{"compound": "F8 Hg2 Rb1", "space_group": "P-1, No. 2", "method": "r2SCAN", "⟨q_Bader⟩(Rb) [e]": 0.94, "⟨q_Bader⟩(Hg) [e]": 1.75, "⟨q_Bader⟩(F) [e]": -0.55}
{"compound": "UZrSe4", "space_group": "C2/m", "method": "r2SCAN+rVV10", "⟨q_Bader⟩(U) [e]": 1.94, "⟨q_Bader⟩(Zr) [e]": 2.04, "⟨q_Bader⟩(Se) [e]": -0.99}
{"compound": "Ge2 Sc2 Zn1", "space_group": "P4/mbm, No. 127", "method": "r2SCAN", "⟨q_Bader⟩(Sc) [e]": 1.49, "⟨q_Bader⟩(Zn) [e]": -0.29, "⟨q_Bader⟩(Ge) [e]": -1.35}
{"compound": "Br6 K1 Na2 V1", "space_group": "R3, No. 146", "method": "r2SCAN+U+rVV10", "⟨q_Bader⟩(K) [e]": 0.84, "⟨q_Bader⟩(Na) [e]": 0.88, "⟨q_Bader⟩(V) [e]": 1.67, "⟨q_Bader⟩(Br) [e]": -0.71}
{"compound": "Mo1 O6 Pb1 Se1", "space_group": "P-1, No. 2", "method": "r2SCAN", "⟨q_Bader⟩(Pb) [e]": 1.55, "⟨q_Bader⟩(Mo) [e]": 2.81, "⟨q_Bader⟩(Se) [e]": 2.10, "⟨q_Bader⟩(O) [e]": -1.08}
{"compound": "Cs2 O6 Os1 Tl3", "space_group": "C2/m, No. 12", "method": "r2SCAN", "⟨q_Bader⟩(Cs) [e]": 0.83, "⟨q_Bader⟩(Tl) [e]": 0.73, "⟨q_Bader⟩(Os) [e]": 2.64, "⟨q_Bader⟩(O) [e]": -1.08}
{"compound": "Cu1 Si1 Ta2", "space_group": "Amm2, No. 38", "method": "r2SCAN", "⟨q_Bader⟩(Ta) [e]": 1.01, "⟨q_Bader⟩(Cu) [e]": -1.09, "⟨q_Bader⟩(Si) [e]": -0.93}
{"compound": "F1 O3 S1 Tl1", "space_group": "Pnma, No. 62", "method": "r2SCAN", "⟨q_Bader⟩(Tl) [e]": 0.91, "⟨q_Bader⟩(S) [e]": 4.03, "⟨q_Bader⟩(O) [e]": -1.40, "⟨q_Bader⟩(F) [e]": -0.73}
{"compound": "Ag2 S1 Te2", "space_group": "C2/m, No. 12", "method": "r2SCAN+rVV10", "⟨q_Bader⟩(Ag) [e]": 0.27, "⟨q_Bader⟩(Te) [e]": 0.04, "⟨q_Bader⟩(S) [e]": -0.62}
{"compound": "Mn1 O5 Te2", "space_group": "P4₂/nbc, No. 133", "method": "r2SCAN+U", "⟨q_Bader⟩(Mn) [e]": 1.58, "⟨q_Bader⟩(Te) [e]": 2.38, "⟨q_Bader⟩(O) [e]": -1.27}
{"compound": "V2NiPd6", "space_group": "Fmmm", "method": "r2SCAN", "⟨q_Bader⟩(V) [e]": 1.23, "⟨q_Bader⟩(Ni) [e]": -0.02, "⟨q_Bader⟩(Pd) [e]": -0.41}
{"compound": "HfCu4Ag", "space_group": "F-43m", "method": "r2SCAN", "⟨q_Bader⟩(Hf) [e]": 1.71, "⟨q_Bader⟩(Cu) [e]": -0.32, "⟨q_Bader⟩(Ag) [e]": -0.42}
{"compound": "H1 Mn1 O9 Sr2 V2", "space_group": "P2₁, No. 4", "method": "r2SCAN+U", "⟨q_Bader⟩(Sr) [e]": 1.69, "⟨q_Bader⟩(Mn) [e]": 1.89, "⟨q_Bader⟩(V) [e]": 2.26, "⟨q_Bader⟩(O) [e]": -1.16, "⟨q_Bader⟩(H) [e]": 0.65}
{"compound": "Ag1 Br3 Zn1", "space_group": "C2/m, No. 12", "method": "r2SCAN+rVV10", "⟨q_Bader⟩(Ag) [e]": 0.52, "⟨q_Bader⟩(Zn) [e]": 1.02, "⟨q_Bader⟩(Br) [e]": -0.51}
{"compound": "Ba1 La4 Mn5 O15", "space_group": "C2/m, No. 12", "method": "r2SCAN+U", "⟨q_Bader⟩(Ba) [e]": 1.57, "⟨q_Bader⟩(La) [e]": 2.17, "⟨q_Bader⟩(Mn) [e]": 1.84, "⟨q_Bader⟩(O) [e]": -1.30}
{"compound": "C₅H₅O₂N₃", "space_group": "P2₁/m, No. 11", "method": "r2SCAN+rVV10", "⟨q_Bader⟩(C) [e]": 0.93, "⟨q_Bader⟩(H) [e]": 0.13, "⟨q_Bader⟩(O) [e]": -1.23, "⟨q_Bader⟩(N) [e]": -0.95}
{"compound": "Cu3 O6 Sc1", "space_group": "Cmmm, No. 65", "method": "r2SCAN", "⟨q_Bader⟩(Cu) [e]": 1.39, "⟨q_Bader⟩(Sc) [e]": 2.13, "⟨q_Bader⟩(O) [e]": -1.05}
{"compound": "Na3 S6 Ti1 U2", "space_group": "C2/m, No. 12", "method": "r2SCAN", "⟨q_Bader⟩(Na) [e]": 0.86, "⟨q_Bader⟩(U) [e]": 1.96, "⟨q_Bader⟩(Ti) [e]": 1.56, "⟨q_Bader⟩(S) [e]": -1.35}
{"compound": "BaPtAuAs2", "space_group": "P4/nmm", "method": "r2SCAN", "⟨q_Bader⟩(Ba) [e]": 1.34, "⟨q_Bader⟩(Pt) [e]": -0.68, "⟨q_Bader⟩(Au) [e]": -0.35, "⟨q_Bader⟩(As) [e]": -0.15}
{"compound": "β-Co₂SiO₄", "method": "r2SCAN+U", "⟨q_Bader⟩(Co) [e]": 1.41, "⟨q_Bader⟩(Si) [e]": 3.30, "⟨q_Bader⟩(O) [e]": -1.53}
{"compound": "Br10 Ir1 Tb6", "space_group": "P-1, No. 2", "method": "r2SCAN+rVV10", "⟨q_Bader⟩(Tb) [e]": 1.73, "⟨q_Bader⟩(Ir) [e]": -2.95, "⟨q_Bader⟩(Br) [e]": -0.74}
{"compound": "Al23 Ce4 Ni6", "space_group": "C2/m, No. 12", "method": "r2SCAN", "⟨q_Bader⟩(Ce) [e]": 1.12, "⟨q_Bader⟩(Ni) [e]": -3.59, "⟨q_Bader⟩(Al) [e]": 0.74}
{"compound": "W5MnIr6", "space_group": "Immm", "method": "r2SCAN", "⟨q_Bader⟩(W) [e]": 0.93, "⟨q_Bader⟩(Mn) [e]": 0.79, "⟨q_Bader⟩(Ir) [e]": -0.90}
{"compound": "Bi1 Pt1 Sb1", "space_group": "P2₁3, No. 198", "method": "r2SCAN", "⟨q_Bader⟩(Pt) [e]": -0.86, "⟨q_Bader⟩(Bi) [e]": 0.47, "⟨q_Bader⟩(Sb) [e]": 0.39}